Computed values

compound & case & functional & remark & E$_{B}$(Ga 2p) − ⟨E$_{B}$(Ga 2p, defect-free film)⟩ [eV] \\
\hline
a-InGaZnO$_{4}$ model prepared by cooling at 3 K/ps & Ga atom (with a share of the trapped electrons; neighbours O at 1.84, 1.90 and 1.99 Å; nearest metal In at 2.53 Å; 2.38 Å from the defect) at interstitial H (charge -1; as a hydroxyl; nearest metals Ga at 2.4 Å, Ga at 2.4 Å, Zn at 2.5 Å, In at 3.1 Å and In at 3.2 Å) & HSE06 ΔSCF on r2SCAN geometries & not checked against measurements; a learned potential made the glass; metals trap two of the electrons, and in HSE06 such forms are almost never as stable as charge +1; includes a lasting rearrangement of the glass; without the cell's charged background, about 0.2 eV higher per unit of positive charge & -0.41 \\